pristine (111) facet of Pd, ordered monolayer of the thiol C8H18S (R-SH → RS* + ½ H2, R = octyl); r2SCAN+rVV10 on rev-vdW-DF2 geometries (remark: this kind of calculation missed its lab check; r2SCAN+rVV10's magnetism here may be an artefact); molecular areal density of lowest energy per molecule (candidates 3.81, 4.36 and 5.09) 3.81 molecules/nm²
As1 Ga1 (No. 216), C on Ga's site at the As core of the perfect 60° dislocation, Burgers vector 1/2⟨110⟩, line along ⟨110⟩, glide plane (111), core structure: glide set, with a 5/7 ring and a single period, one defect per 16.0 Å of line; r2SCAN (remark: this method missed its lab check in Si; includes the potential of a charged line, which depends on the cell); Eb to the dislocation (Eb > 0 attractive), EF − E_VBM = 0.16 eV 1.33 eV; Eb to the dislocation (Eb > 0 attractive), EF − E_VBM = 0.72 eV 1.33 eV
oxidation of the Si-Si bond in the SiH3-SiH3 cluster (a model for silicon) by H2O2 in aqueous medium, 4 additional explicit water molecules, 1 M etchant, stepwise oxidation; LC-ωPBE-D3(BJ)/SMD//B3LYP-D4 (remark: this method missed its lab check); effective activation Gibbs energy at 25 °C (maximum rise above the lowest preceding minimum, reactants included) 145.2 kJ/mol; log10 of the Eyring rate constant per bond (s⁻¹) at 25 °C and 1 M etchant -12.6
C (No. 227), O on C's site at the 30° Shockley partial, Burgers vector 1/6⟨112⟩, line along ⟨110⟩, glide plane (111), core structure: glide set, with its core atoms paired along the line, one defect per 10.1 Å of line; HSE06 on r2SCAN geometries (remark: not checked against measurements); equilibrium charge state q at the dislocation core for EF = E_VBM + Eg/2 0.00 e; equilibrium charge state q in the bulk for EF = E_VBM + Eg/2 0.00 e; charge transition level ε(+1/0) at the dislocation core, relative to the bulk VBM 1.76 eV; charge transition level ε(0/-1) at the dislocation core, relative to the bulk VBM 3.55 eV; charge transition level ε(-1/-2) at the dislocation core, relative to the bulk VBM 4.96 eV; +2/+1 charge-state transition energy in the bulk crystal, away from the dislocation, referenced to the bulk valence band edge 0.30 eV